First-principles data

When O2 Sr1 (#62) is calculated with r2SCAN (remark: doubtful: the k-points may have missed a band edge, or a crossing of bands), the electron band mass is 1.08 m₀.